gaseous Ru(EtCp)Et(CO)2⁻, doublet, anion of: dicarbonyl(ethyl)(ethylcyclopentadienyl)ruthenium; ωB97X-D3(BJ); Hirshfeld spin population on the ethylcyclopentadienyl ligand 0.15; ethyl ligand spin population from Hirshfeld analysis 0.01; lowest net spin N_α − N_β on one CO ligand (Hirshfeld partitioning) 0.02; max. Hirshfeld spin population per carbonyl ligand 0.50
gaseous Ru(EtCp)Et(CO)2⁺, doublet, cation of: dicarbonyl(ethyl)(ethylcyclopentadienyl)ruthenium; ωB97X-D3(BJ); Hirshfeld spin population on the ethylcyclopentadienyl ligand 0.17; ethyl ligand spin population from Hirshfeld analysis 0.25; lowest net spin N_α − N_β on one CO ligand (Hirshfeld partitioning) -0.01; max. Hirshfeld spin population per carbonyl ligand 0.08